First-principles data

Calculations on alpha-silver gallium oxide with optB86b-vdW (remark: doubtful) yield an orientationally averaged effective hole mass (harmonic average) of 0.692 m_0.
Calculations on monoclinic La₂TaNbO₈ [Cm] (superlattice with 1/1 periodicity) with PBEsol (remark: doubtful) yield an orientationally averaged effective hole mass (harmonic average) of 2.358 m_0.
With HSE06, we obtain for chalcopyrite zinc tin arsenide an orientationally averaged effective hole mass (harmonic average) of 0.099 m_0. In the lab, it shows a hole mass of 0.35 m_e.
With PBEsol, we obtain for rhombohedral GaBiAl₂O₆ [R3] (superlattice with 1/1 periodicity) an orientationally averaged effective hole mass (harmonic average) of 1.676 m_0.
With r2SCAN, we obtain for monoclinic K₂AlInSb₂ [P2/m] (superlattice with 2/2 periodicity) an orientationally averaged effective hole mass (harmonic average) of 0.478 m_0.
With LDA+U, we obtain for Sr2MnZnO2S2 [P3m1] an orientationally averaged effective hole mass (harmonic average) of 0.630 m_0 and a maximum local spin moment of 4.370 μ_B.
Calculations on tetragonal CuAlBr₄ (copper(I) tetrabromoaluminate) [I4̄] with r2SCAN (remark: doubtful) yield an orientationally averaged effective hole mass (harmonic average) of 3.984 m_0.
With r2SCAN, we obtain for trigonal Na₂SrSeS [P3m1] (superlattice with 1/1 periodicity) (remark: doubtful) an orientationally averaged effective hole mass (harmonic average) of 0.933 m_0.
With PBEsol, we obtain for KTaO3 [Pm-3m] (remark: doubtful) an orientationally averaged effective hole mass (harmonic average) of 1.457 m_0.
Calculations on orthorhombic Rb₂AgAuC₄ [Pmmm] (superlattice with 1/1 periodicity) with PBEsol (remark: doubtful) yield an orientationally averaged effective hole mass (harmonic average) of 0.679 m_0.
Calculations on CsAlAsH [P3m1] with PBEsol yield an orientationally averaged effective hole mass (harmonic average) of 1.468 m_0, a Voigt–Reuss–Hill shear modulus of 21.03 GPa, an aggregate Young's modulus Y (VRH) of 52.53 GPa, an elastic modulus C11 of 79.80 GPa, an elastic modulus C12 of 24.39 GPa and an elastic modulus C13 of 18.66 GPa.
Calculations on hexagonal BiSeI (bismuth selenoiodide) [P6₃mc] with LDA yield an orientationally averaged effective hole mass (harmonic average) of 1.087 m_0, a Voigt–Reuss–Hill shear modulus of 15.44 GPa, an aggregate Young's modulus Y (VRH) of 39.67 GPa, an elastic modulus C11 of 57.42 GPa, an elastic modulus C12 of 24.96 GPa and an elastic modulus C13 of 19.50 GPa.
Calculations on rhombohedral Zn₂HfSnO₆ [R3] (superlattice with 1/1 periodicity) with r2SCAN (remark: doubtful) yield an orientationally averaged effective hole mass (harmonic average) of 3.522 m_0.
With HSE06, we obtain for monoclinic Ba₂SrMgSe₂S₂ [Pm] (superlattice with 1/1 periodicity) an orientationally averaged effective hole mass (harmonic average) of 0.531 m_0.
With LDA, we obtain for wurtzite AlN [P63mc] an orientationally averaged effective hole mass (harmonic average) of 0.705 m_0.
Calculations on tetragonal Ga₂Se₂Te [I4₁md] with r2SCAN yield an orientationally averaged effective hole mass (harmonic average) of 0.483 m_0 and a median optical transition energy E_med of 5.201 eV.
Calculations on SrMg2AsP [Cmme] (2 + 2 superlattice) with PBEsol (remark: doubtful: the gap is so narrow that the bands may be inverted) yield an orientationally averaged effective hole mass (harmonic average) of 0.441 m_0.
With PBEsol, we obtain for orthorhombic BaSrOTe [Pma2] (superlattice with 2/2 periodicity) an orientationally averaged effective hole mass (harmonic average) of 0.644 m_0.
With BEEF-vdW, we obtain for monoclinic BaSrO₄ [C2/m] (superlattice with 1/1 periodicity) (remark: doubtful) an orientationally averaged effective hole mass (harmonic average) of 3.319 m_0.
Calculations on rhombohedral CsK₂Au₃As₂ [R3̄m] with PBEsol yield an orientationally averaged effective hole mass (harmonic average) of 0.316 m_0.
Calculations on CsLaCdS3 [Cmcm] with SOGGA (remark: doubtful) yield an orientationally averaged effective hole mass (harmonic average) of 0.825 m_0.
With r2SCAN, we obtain for triclinic AgAlCl₃I [P1] (remark: doubtful) an orientationally averaged effective hole mass (harmonic average) of 2.123 m_0.
Calculations on monoclinic Rh₂BiSbS₂ [P2₁] (superlattice with 4/4 periodicity) with vdW-DF2 (remark: doubtful) yield an orientationally averaged effective hole mass (harmonic average) of 0.424 m_0.
Calculations on chalcopyrite cadmium silicon arsenide with LMBJ yield an orientationally averaged effective hole mass (harmonic average) of 0.234 m_0.